r2SCAN run on ferruccite (NaBF4) (Cmcm), (100) surface, 6.8 Å film finished: mean distance to the nearest neighbour = 1.547 Å, distance between the film's outermost nuclei = 5.569 Å, shortest distance between two atoms = 1.383 Å
r2SCAN run on ordered Hg0.75Zn0.25Se (#121), (1 0 0) surface plane, d_slab = 15.0 Å finished: mean distance to the nearest neighbour = 2.495 Å, distance between the film's outermost nuclei = 15.48 Å, shortest distance between two atoms = 2.370 Å
r2SCAN run on Rh5NiAl4 (#123), (1 1 0) surface plane, d_slab = 6.3 Å finished: mean distance to the nearest neighbour = 2.524 Å, distance between the film's outermost nuclei = 4.282 Å, shortest distance between two atoms = 2.475 Å
r2SCAN run on Sc2PdCu2 (I4/mmm), (101) surface, 9.6 Å film finished: mean distance to the nearest neighbour = 2.614 Å, distance between the film's outermost nuclei = 8.689 Å, shortest distance between two atoms = 2.472 Å
PBEsol run on FeRhPd (P4/nmm), (110) surface, 3.8 Å film finished: mean distance to the nearest neighbour = 2.498 Å, distance between the film's outermost nuclei = 1.910 Å, shortest distance between two atoms = 2.472 Å
PBEsol run on Co2Pd2Ni5 (#12), (1 0 0) surface plane, d_slab = 15.4 Å finished: mean distance to the nearest neighbour = 2.428 Å, distance between the film's outermost nuclei = 14.58 Å, shortest distance between two atoms = 2.336 Å
r2SCAN run on Pd5Au2Zn2 (#12), (0 0 1) surface plane, d_slab = 11.3 Å finished: mean distance to the nearest neighbour = 2.645 Å, distance between the film's outermost nuclei = 9.431 Å, shortest distance between two atoms = 2.591 Å
r2SCAN run on NbVSi (#62), (0 0 1) surface plane, d_slab = 3.9 Å finished: mean distance to the nearest neighbour = 2.512 Å, distance between the film's outermost nuclei = 2.460 Å, shortest distance between two atoms = 2.470 Å
PBEsol run on Co4Ni (#71), (0 1 0) surface plane, d_slab = 5.2 Å finished: mean distance to the nearest neighbour = 2.417 Å, distance between the film's outermost nuclei = 3.452 Å, shortest distance between two atoms = 2.410 Å
HSE06 run on Mg3S2Se (#71), (1 0 0) surface plane, d_slab = 3.7 Å finished: mean distance to the nearest neighbour = 2.386 Å, distance between the film's outermost nuclei = 2.820 Å, shortest distance between two atoms = 2.355 Å
r2SCAN run on Ti5GeSb2 (I4/mcm), (101) surface, 6.9 Å film finished: mean distance to the nearest neighbour = 2.666 Å, distance between the film's outermost nuclei = 5.646 Å, shortest distance between two atoms = 2.583 Å
r2SCAN run on Zr4Co (#72), (0 1 0) surface plane, d_slab = 12.6 Å finished: mean distance to the nearest neighbour = 2.653 Å, distance between the film's outermost nuclei = 10.79 Å, shortest distance between two atoms = 2.519 Å
r2SCAN run on CuAl2-type Ta2Ni (#140), (1 0 0) surface plane, d_slab = 6.2 Å finished: mean distance to the nearest neighbour = 2.500 Å, distance between the film's outermost nuclei = 4.512 Å, shortest distance between two atoms = 2.421 Å
HSE06 run on CsYHgSe3 (#63), (1 1 0) surface plane, d_slab = 4.1 Å finished: mean distance to the nearest neighbour = 2.748 Å, distance between the film's outermost nuclei = 3.191 Å, shortest distance between two atoms = 2.466 Å
r2SCAN run on Ca4Zn3In (I4/mmm), (100) surface, 13.0 Å film finished: mean distance to the nearest neighbour = 3.115 Å, distance between the film's outermost nuclei = 10.64 Å, shortest distance between two atoms = 3.005 Å
PBEsol run on ordered InP0.25As0.75 (#166), (10-10) surface plane, d_slab = 3.4 Å finished: mean distance to the nearest neighbour = 2.686 Å, distance between the film's outermost nuclei = 4.723 Å, shortest distance between two atoms = 2.510 Å